First-principles data

1. polar orthorhombic (Pca21) HfO2 with In on 18.8% of the cation sites and compensating vacancies on 4.69% of the O sites, stress-free, one quasi-random Hf26In6O61 cell, single domain, axis 1 the long one and 3 along the polarization as counted from fluorite: r²SCAN+rVV10 (remark: not checked against measurements; functionals disagree widely) piezoelectric coefficient e33 0.21 C/m2
2. HfO₂ (polar orthorhombic Pca2₁) doped with B on 6.25% of the cation sublattice and charge-balanced by vacancies on 1.56% of O sites, stress-free, one quasi-random Hf30B2O63 cell, single domain, axis 1 the long one and 3 along the polarization as counted from fluorite: r²SCAN+rVV10 (remark: not checked against measurements) piezoelectric coefficient e33 -1.29 C/m2, piezoelectric coefficient e31 -1.29 C/m2, piezoelectric coefficient e32 -1.33 C/m2, piezoelectric coefficient e15 -0.04 C/m2, piezoelectric coefficient e24 0.55 C/m2
3. Ce-substituted Pca2₁ HfO₂, 6.25% of cation sites, (111) film at -3% biaxial strain, one quasi-random Hf30Ce2O64 cell, single domain, axis 1 the long one and 3 along the polarization as counted from fluorite: r2SCAN (remark: not checked against measurements) piezoelectric coefficient e33 -1.87 C/m2, piezoelectric coefficient e31 -1.31 C/m2, piezoelectric coefficient e32 -1.60 C/m2, piezoelectric coefficient e15 -0.11 C/m2, piezoelectric coefficient e24 0.78 C/m2
4. ZrO₂ in the polar orthorhombic Pca2_1 phase, (011) film at -3% biaxial strain, single domain, axis 1 the long one and 3 along the polarization as counted from fluorite: PBEsol (remark: not checked against measurements) piezoelectric coefficient e33 -2.06 C/m2, piezoelectric coefficient e31 -0.70 C/m2, piezoelectric coefficient e32 -1.61 C/m2, piezoelectric coefficient e15 0.01 C/m2, piezoelectric coefficient e24 1.05 C/m2
5. charge-compensated Ga/Sc co-doped polar orthorhombic ZrO₂ (Pca2_1) with Ga on 3.12% and Sc on 3.12% of cation sites and vacancies on 1.56% of O sites, stress-free, one quasi-random Zr30GaScO63 cell, single domain, axis 1 the long one and 3 along the polarization as counted from fluorite: HSE06 (remark: not checked against measurements) piezoelectric coefficient e33 -1.13 C/m2, piezoelectric coefficient e31 -1.77 C/m2, piezoelectric coefficient e32 -1.64 C/m2, piezoelectric coefficient e15 -0.27 C/m2, piezoelectric coefficient e24 0.69 C/m2
6. In-doped wurtzite GaN with In on 16.7% of cation sites, (0001) film at 0% biaxial strain, one quasi-random Ga40In8N48 cell, single domain: r2SCAN (remark: not checked against measurements) piezoelectric coefficient e33 0.83 C/m2, piezoelectric coefficient e31 -0.45 C/m2, piezoelectric coefficient e15 -0.31 C/m2, thin-film piezoelectric stress constant e31,f (clamped) -0.67 C/m2
7. wurtzite GaN with 8.33% Zn and 8.33% Ge on the cation sublattice, stress-free, one quasi-random Ga40Zn4Ge4N48 cell, single domain: LDA (remark: not checked against measurements) piezoelectric coefficient e33 0.79 C/m2, piezoelectric coefficient e31 -0.47 C/m2, piezoelectric coefficient e15 -0.31 C/m2, thin-film piezoelectric stress constant e31,f (clamped) -0.67 C/m2
8. wurtzite AlN with 16.7% Mg and 16.7% Hf on the cation sublattice, (0001) film at -1% biaxial strain, one quasi-random Al32Mg8Hf8N48 cell, single domain: r2SCAN (remark: not checked against measurements) piezoelectric coefficient e33 1.97 C/m2, piezoelectric coefficient e31 -0.68 C/m2, piezoelectric coefficient e15 -0.34 C/m2, thin-film piezoelectric stress constant e31,f (clamped) -1.60 C/m2
9. wurtzite Al₀.₆₇Sc₀.₃₃N with 8.33% Ca and 8.33% Hf on the cation sublattice, stress-free, one quasi-random Al24Sc16Hf4Ca4N48 cell, single domain: r²SCAN+rVV10 (remark: not checked against measurements; functionals disagree widely) piezoelectric coefficient e33 3.22 C/m2
10. wurtzite Al0.67Sc0.33N with Ca on 12.5% of the cation sites and compensating vacancies on 4.17% of the N sites, stress-free, one quasi-random Al26Sc16Ca6N46 cell, single domain: HSE06 (remark: not checked against measurements; linear only in small strains) piezoelectric coefficient e33 3.03 C/m2, piezoelectric coefficient e31 -0.64 C/m2, piezoelectric coefficient e15 -0.25 C/m2, thin-film piezoelectric stress constant e31,f (clamped) -3.04 C/m2
11. Ti-substituted Pca2₁ HfO₂, 6.25% of cation sites, (001) film at -1% biaxial strain, one quasi-random Hf30Ti2O64 cell, single domain, axis 1 the long one and 3 along the polarization as counted from fluorite: r²SCAN+rVV10 (remark: not checked against measurements) piezoelectric coefficient e33 -1.14 C/m2, piezoelectric coefficient e31 -1.52 C/m2, piezoelectric coefficient e32 -1.62 C/m2, piezoelectric coefficient e15 -0.21 C/m2, piezoelectric coefficient e24 0.76 C/m2
12. polar orthorhombic (Pca21) HfO2 with Al on 6.25% of the cation sites and Ta on 6.25% of the cation sites, (001) film at -2% biaxial strain, one quasi-random Hf28Al2Ta2O64 cell, single domain, axis 1 the long one and 3 along the polarization as counted from fluorite: PBEsol (remark: not checked against measurements) piezoelectric coefficient e33 -0.80 C/m2, piezoelectric coefficient e31 -1.28 C/m2, piezoelectric coefficient e32 -1.51 C/m2, piezoelectric coefficient e15 -0.22 C/m2, piezoelectric coefficient e24 0.66 C/m2
13. Sc-doped wurtzite AlN with Sc on 8.33% of cation sites, (0001) film at +2% biaxial strain, one quasi-random Al44Sc4N48 cell, single domain: r²SCAN+rVV10 (remark: not checked against measurements) piezoelectric coefficient e33 2.22 C/m2, piezoelectric coefficient e31 -0.54 C/m2, piezoelectric coefficient e15 -0.16 C/m2, thin-film piezoelectric stress constant e31,f (clamped) -1.47 C/m2
14. Sr,Ta-codoped polar orthorhombic ZrO₂ (Pca2₁) with 3.12% Sr and 6.25% Ta on the cation sites, stress-free, one quasi-random Zr29Ta2SrO64 cell, single domain, axis 1 the long one and 3 along the polarization as counted from fluorite: LDA (remark: not checked against measurements) piezoelectric coefficient e33 -1.77 C/m2, piezoelectric coefficient e31 -1.31 C/m2, piezoelectric coefficient e32 -1.67 C/m2, piezoelectric coefficient e15 -0.16 C/m2, piezoelectric coefficient e24 0.81 C/m2
15. Gd-doped wurtzite Ga₀.₇₅Sc₀.₂₅N with Gd on 16.7% of cation sites, stress-free, one quasi-random Ga28Sc12Gd8N48 cell, single domain: r2SCAN (remark: not checked against measurements) piezoelectric coefficient e33 2.00 C/m2, piezoelectric coefficient e31 -0.55 C/m2, piezoelectric coefficient e15 -0.27 C/m2, thin-film piezoelectric stress constant e31,f (clamped) -1.74 C/m2
16. La,Mo-codoped polar orthorhombic HfO₂ (Pca2₁) with 6.25% La and 3.12% Mo on the cation sites, stress-free, one quasi-random Hf29La2MoO64 cell, single domain, axis 1 the long one and 3 along the polarization as counted from fluorite: r²SCAN+rVV10 (remark: not checked against measurements) piezoelectric coefficient e33 -1.68 C/m2, piezoelectric coefficient e31 -2.22 C/m2, piezoelectric coefficient e32 -1.65 C/m2, piezoelectric coefficient e15 -0.29 C/m2, piezoelectric coefficient e24 0.66 C/m2
17. wurtzite Al₀.₈₃Sc₀.₁₇N with charge-compensating vacancies on 2.08% of cation sites and 2.08% of N sites, stress-free, one quasi-random Al39Sc8N47 cell, single domain: r²SCAN+rVV10 piezoelectric coefficient e33 2.07 C/m2, piezoelectric coefficient e31 -0.62 C/m2, piezoelectric coefficient e15 -0.27 C/m2, thin-film piezoelectric stress constant e31,f (clamped) -1.57 C/m2
18. HfO₂ (polar orthorhombic Pca2₁) doped with Sr on 6.25% of the cation sublattice and charge-balanced by vacancies on 3.12% of O sites, (111) film at -2% biaxial strain, one quasi-random Hf30Sr2O62 cell, single domain, axis 1 the long one and 3 along the polarization as counted from fluorite: r2SCAN (remark: not checked against measurements) piezoelectric coefficient e33 -1.41 C/m2, piezoelectric coefficient e31 -0.95 C/m2, piezoelectric coefficient e32 -1.66 C/m2, piezoelectric coefficient e15 -0.16 C/m2, piezoelectric coefficient e24 0.56 C/m2
19. Te-substituted Pca2₁ HfO₂, 3.12% of cation sites, stress-free, one quasi-random Hf31TeO64 cell, single domain, axis 1 the long one and 3 along the polarization as counted from fluorite: PBEsol (remark: not checked against measurements) piezoelectric coefficient e33 -1.21 C/m2, piezoelectric coefficient e31 -1.58 C/m2, piezoelectric coefficient e32 -1.35 C/m2, piezoelectric coefficient e15 -0.25 C/m2, piezoelectric coefficient e24 0.64 C/m2
20. Si-substituted Pca2₁ ZrO₂, 3.12% of cation sites, stress-free, one quasi-random Zr31SiO64 cell, single domain, axis 1 the long one and 3 along the polarization as counted from fluorite: r2SCAN (remark: not checked against measurements) piezoelectric coefficient e33 -1.68 C/m2, piezoelectric coefficient e31 -2.21 C/m2, piezoelectric coefficient e32 -1.96 C/m2, piezoelectric coefficient e15 -0.45 C/m2, piezoelectric coefficient e24 0.85 C/m2
21. polar orthorhombic (Pca21) ZrO2 with Ti on 9.38% of the cation sites, stress-free, one quasi-random Zr29Ti3O64 cell, single domain, axis 1 the long one and 3 along the polarization as counted from fluorite: r2SCAN (remark: not checked against measurements) piezoelectric coefficient e33 -1.96 C/m2, piezoelectric coefficient e31 -3.18 C/m2, piezoelectric coefficient e32 -2.42 C/m2, piezoelectric coefficient e15 -0.54 C/m2, piezoelectric coefficient e24 0.74 C/m2
22. polar orthorhombic (Pca21) HfO2 with Si on 3.12% of the cation sites, stress-free, one quasi-random Hf31SiO64 cell, single domain, axis 1 the long one and 3 along the polarization as counted from fluorite: r²SCAN+rVV10 (remark: not checked against measurements) piezoelectric coefficient e33 -1.51 C/m2, piezoelectric coefficient e31 -1.99 C/m2, piezoelectric coefficient e32 -1.48 C/m2, piezoelectric coefficient e15 -0.41 C/m2, piezoelectric coefficient e24 0.94 C/m2
23. wurtzite GaN with 25% Sr and 25% Zr on the cation sublattice, stress-free, one quasi-random Ga24Sr12Zr12N48 cell, single domain: PBEsol (remark: not checked against measurements) piezoelectric coefficient e33 1.90 C/m2, piezoelectric coefficient e31 -0.32 C/m2, piezoelectric coefficient e15 -0.32 C/m2, thin-film piezoelectric stress constant e31,f (clamped) -1.46 C/m2
24. Hf₀.₅Zr₀.₅O₂ (polar orthorhombic Pca2₁) doped with Ca on 3.12% of the cation sublattice and charge-balanced by vacancies on 1.56% of O sites, (111) film at +2% biaxial strain, one quasi-random Zr16Hf15CaO63 cell, single domain, axis 1 the long one and 3 along the polarization as counted from fluorite: LDA (remark: not checked against measurements) piezoelectric coefficient e33 -1.14 C/m2, piezoelectric coefficient e31 -0.83 C/m2, piezoelectric coefficient e32 -1.54 C/m2, piezoelectric coefficient e15 -0.09 C/m2, piezoelectric coefficient e24 0.91 C/m2
25. polar Pca2₁ phase of ZrO₂ with 12.5 cat.% Nb and N on 6.25% of anion sites, stress-free, one quasi-random Zr28Nb4O60N4 cell, single domain, axis 1 the long one and 3 along the polarization as counted from fluorite: r2SCAN (remark: not checked against measurements) piezoelectric coefficient e33 -1.42 C/m2, piezoelectric coefficient e31 -2.54 C/m2, piezoelectric coefficient e32 -2.19 C/m2, piezoelectric coefficient e15 -0.44 C/m2, piezoelectric coefficient e24 0.85 C/m2
26. Al-doped wurtzite Ga₀.₇₅Sc₀.₂₅N with Al on 8.33% of cation sites, stress-free, one quasi-random Ga32Sc12Al4N48 cell, single domain: HSE06 (remark: not checked against measurements) piezoelectric coefficient e33 1.54 C/m2, piezoelectric coefficient e31 -0.52 C/m2, piezoelectric coefficient e15 -0.26 C/m2, thin-film piezoelectric stress constant e31,f (clamped) -1.20 C/m2
27. ZrO₂ (polar orthorhombic Pca2₁) doped with Er on 6.25% of the cation sublattice and charge-balanced by vacancies on 1.56% of O sites, stress-free, one quasi-random Zr30Er2O63 cell, single domain, axis 1 the long one and 3 along the polarization as counted from fluorite: r2SCAN (remark: not checked against measurements) piezoelectric coefficient e33 -1.29 C/m2, piezoelectric coefficient e31 -1.50 C/m2, piezoelectric coefficient e32 -1.74 C/m2, piezoelectric coefficient e15 -0.22 C/m2, piezoelectric coefficient e24 0.71 C/m2
28. polar orthorhombic (Pca21) Hf0.5Zr0.5O2 with Ga on 12.5% of the cation sites and compensating vacancies on 3.12% of the O sites, (001) film at 0% biaxial strain, one quasi-random Hf14Zr14Ga4O62 cell, single domain, axis 1 the long one and 3 along the polarization as counted from fluorite: PBEsol (remark: not checked against measurements) piezoelectric coefficient e33 -1.29 C/m2, piezoelectric coefficient e31 -1.29 C/m2, piezoelectric coefficient e32 -1.51 C/m2, piezoelectric coefficient e15 -0.12 C/m2, piezoelectric coefficient e24 0.63 C/m2
29. charge-compensated Y/Sc co-doped polar orthorhombic ZrO₂ (Pca2_1) with Y on 3.12% and Sc on 3.12% of cation sites and vacancies on 1.56% of O sites, stress-free, one quasi-random Zr30YScO63 cell, single domain, axis 1 the long one and 3 along the polarization as counted from fluorite: r²SCAN+rVV10 (remark: not checked against measurements) piezoelectric coefficient e33 -1.46 C/m2, piezoelectric coefficient e31 -1.34 C/m2, piezoelectric coefficient e32 -1.67 C/m2, piezoelectric coefficient e15 -0.19 C/m2, piezoelectric coefficient e24 0.73 C/m2
30. Mg-doped wurtzite ZnO with Mg on 66.7% of cation sites, (0001) film at -2% biaxial strain, one quasi-random Mg32Zn16O48 cell, single domain: LDA (remark: not checked against measurements) piezoelectric coefficient e33 1.32 C/m2, piezoelectric coefficient e31 -0.74 C/m2, piezoelectric coefficient e15 -0.56 C/m2, thin-film piezoelectric stress constant e31,f (clamped) -1.40 C/m2
31. ZrO₂ (polar orthorhombic Pca2₁) doped with Sm on 6.25% of the cation sublattice and charge-balanced by vacancies on 1.56% of O sites, stress-free, one quasi-random Zr30Sm2O63 cell, single domain, axis 1 the long one and 3 along the polarization as counted from fluorite: r2SCAN (remark: not checked against measurements) piezoelectric coefficient e33 -1.47 C/m2, piezoelectric coefficient e31 -1.69 C/m2, piezoelectric coefficient e32 -1.85 C/m2, piezoelectric coefficient e15 -0.27 C/m2, piezoelectric coefficient e24 0.70 C/m2
32. Sn-substituted Pca2₁ HfO₂, 6.25% of cation sites, (001) film at +2% biaxial strain, one quasi-random Hf30Sn2O64 cell, single domain, axis 1 the long one and 3 along the polarization as counted from fluorite: LDA (remark: not checked against measurements) piezoelectric coefficient e33 -2.32 C/m2, piezoelectric coefficient e31 -2.97 C/m2, piezoelectric coefficient e32 -1.87 C/m2, piezoelectric coefficient e15 -0.53 C/m2, piezoelectric coefficient e24 0.45 C/m2